Calculations on N on O's site next to interstitial Li in monoclinic HfO2 (space group P21/c) (charge +1, spin 1/2, on the O site with 3 Hf at a mean 2.08 Å, about C1 symmetry, nucleus: Hf with 6 O at 2.03 to 2.25 Å and 1 N at 2.22 Å, 2.22 Å from the atom with the most spin) with PBEsol on HSE06 geometries (remark: this charge is never the stable one) yield a ∫(ρ↑ − ρ↓) dV over the atom's Voronoi cell of -0.002 electrons.
Calculations on a substitutional Ag impurity at the Hf site (Ag_Hf) in ordered Hf0.5Zr0.5O2 (space group Pc) (polar orthorhombic phase, Hf and Zr in alternate (001) planes, charge -2, spin 1/2, about C1 symmetry, nucleus: Zr with 7 O at 2.05 to 2.24 Å, 3.44 Å from the atom with the most spin) with HSE yield a ∫(ρ↑ − ρ↓) dV over the atom's Voronoi cell of -0.002 electrons, a s-orbital spin population in the atom's PAW sphere of -0.001 electrons and an atomic d spin population ρ_d (PAW sphere) of -0.001 electrons.
With r2SCAN on HSE06 geometries, we obtain for substitutional Zn complexed with substitutional Te (Zn_Si–Te_Si) in silicon-I (charge +1, spin 1/2, about Cs symmetry, nucleus: Si with 4 Si at 2.36 to 2.37 Å, 3.8 Å from the atom with the most spin, mean of 2 alike) (remark: probably depends on the cell's size) a ∫(ρ↑ − ρ↓) dV over the atom's Voronoi cell of 0.025 electrons.
With r2SCAN on HSE06 geometries, we obtain for a substitutional Sn impurity at the Y site (Sn_Y) in cubic yttrium oxide (space group Ia-3) (charge 0, spin 1/2, on the Y site with 6 O at a mean 2.28 Å, about S6 symmetry, nucleus: Y with 6 O at 2.25 to 2.33 Å, 4.0 Å from the atom with the most spin, mean of 6 alike) (remark: this charge is never the stable one) a ∫(ρ↑ − ρ↓) dV over the atom's Voronoi cell of 0.004 electrons.